AlB2-type VB2 in P6/mmm, (10-11) surface, 7.8 Å film
functional: r2SCAN+D3(BJ)-ATM
average DOS within approximately ±0.2 eV of the Fermi level: 0.331 states/eV per atom